Computed values

[r2SCAN] hexagonal Sc6SiSn2 [#189], (10-10) slab, slab thickness = 19.9 Å: WF = 3.64 eV
[HSE12s] MgAu2Bi [P4/mmm], (110) surface, 9.7 Å film: WF = 4.12 eV
[r2SCAN] orthorhombic CsFe2Se3 [#63], (110) slab, slab thickness = 7.4 Å (remark: doubtful): WF = 3.64 eV
[LDA] BaGa5, (10-10)-cut slab, about 8 Å thick, with gold in place of the outermost gallium: WF = 4.16 eV
[HSE06] ZrS3 (zirconium trisulfide), Cl replacing S (Cl_S) (3-fold site) in a sheet, 8.33% Cl-doped (remark: doubtful: the k-mesh, or the interpolation on it, may be too coarse): WF = 5.87 eV
[r2SCAN] tetragonal GeNSc3 [#127], (100) slab, slab thickness = 6.1 Å: WF = 2.77 eV
[PBEsol] tetragonal AlFe5Si4 [#123], (101) slab, slab thickness = 10.8 Å: WF = 4.46 eV
[HSE06] tetragonal Al2FeRh3 [#123], (101) slab, slab thickness = 8.4 Å: WF = 4.11 eV
[r2SCAN+SOC] orthorhombic BaInP [#62], (100) slab, slab thickness = 7.6 Å: WF = 3.23 eV
[PBEsol] Al (aluminum), (10-11)-cut slab, about 11 Å thick, with indium in place of the outermost aluminum: WF = 4.04 eV
[LDA] MoTlOI4 [C2], sheet, 3 layers (remark: not the ground state): WF = 5.41 eV
[r2SCAN+rVV10] Co2Ge [P4/nmm], (001) surface, 11.7 Å film: WF = 4.60 eV
[PBEsol] RuRh4Pt4, (100) film, about 8 Å thick (on the ordered crystal's own axes): WF = 4.93 eV
[TASK] orthorhombic Al3Ca2 [#43], (100) slab, slab thickness = 10.1 Å: WF = 2.76 eV
[LDA] AgIrMoW, (001)-cut slab, slab thickness of about 10 Å, surface indexed in the ordered cell: WF = 4.56 eV
[r2SCAN] orthorhombic AgAu2 [#63], (100) slab, slab thickness = 10.2 Å: WF = 4.68 eV